Calculated properties

ZnGa2GeN4 (space group Pmn21), temperature: 300, mass of: Ga, mass: 27.0 / Boltzmann equation in r²SCAN, with Ga's mass set to 27 / wave-like tunneling fraction of the lattice thermal conductivity at 300 K from the Boltzmann transport equation in r2SCAN with the mass of one element altered: 0.24 % / four-phonon scattering fraction for heat-carrying modes at 300 K from the Boltzmann transport equation with r2SCAN and an altered atomic mass for one element: 2.8 % / mean free path above which phonons carry half of the heat at 300 K (Boltzmann transport equation, r²SCAN, altered mass for one element): 693.0 nm / lattice thermal conductivity along the a axis at 300 K from the Boltzmann transport equation in r2SCAN with the atomic mass of one element changed: 72.76 W m-1 K-1 / phonon thermal conductivity along the b axis at T = 300 K from r²SCAN Boltzmann transport calculations with the mass of one atomic species modified: 63.25 W m-1 K-1 / lattice thermal conductivity along the c axis at 300 K (BTE, r2SCAN, one element's mass modified): 75.79 W m-1 K-1
CaPt₂Be₂ (space group I4/mmm) / r2SCAN / formation energy: -0.75 eV atom⁻¹